Computed values

optPBE-vdW run on Ba2Cu3O5 (space group Cmmm), (100) surface, 7.9 Å film (remark: doubtful: it includes the strain energy of another functional's geometry) finished: surface formation energy = 0.63 J/m^2
WC run on monoclinic Sc3Pd7 (space group C2/m), (100)-oriented surface, thickness t = 21.1 Å (remark: doubtful: it includes the strain energy of another functional's geometry) finished: surface formation energy = 1.68 J/m^2
LDA run on tetragonal Rh4PtGa5 (space group P4/mmm), (110)-oriented surface, thickness t = 6.2 Å (remark: doubtful: it includes the strain energy of another functional's geometry) finished: surface formation energy = 1.79 J/m^2
SevenNet-l3i5 (machine-learned potential) run on orthorhombic Cs2CaClI3 (space group Immm), (010)-oriented surface, thickness t = 6.0 Å finished: surface formation energy = 0.05 J/m^2
HISS run on Pd2Cu (space group I4/mmm), (001) surface, 11.0 Å film (remark: doubtful: it includes the strain energy of another functional's geometry) finished: surface formation energy = 1.46 J/m^2
PBEsol run on Ag2Cu5 (space group R-3m), (11-20) surface, 6.7 Å film finished: surface formation energy = 1.42 J/m^2
r²SCAN run on trigonal BaGaSnH (space group P3m1), (11-20)-oriented surface, thickness t = 9.0 Å finished: surface formation energy = 0.70 J/m^2
r2SCAN+D4 run on CaAl4 (space group I4/mmm), (100) surface, 10.7 Å film (remark: doubtful: it includes the strain energy of another functional's geometry) finished: surface formation energy = 0.94 J/m^2
r²SCAN run on laurionite-type SrHOI, (010)-oriented surface, thickness t = 8.4 Å finished: surface formation energy = 0.46 J/m^2
HSE06 run on monoclinic TiAu9 (space group C2/m), (010)-oriented surface, thickness t = 8.0 Å (remark: doubtful: it includes the strain energy of another functional's geometry) finished: surface formation energy = 1.21 J/m^2
LDA run on orthorhombic CaPtH4 (space group Immm), (100)-oriented surface, thickness t = 11.6 Å (remark: doubtful: it includes the strain energy of another functional's geometry) finished: surface formation energy = 0.72 J/m^2
r²SCAN run on tetragonal LuCo2Ge2 (space group I4/mmm), (100)-oriented surface, thickness t = 3.9 Å finished: surface formation energy = 1.81 J/m^2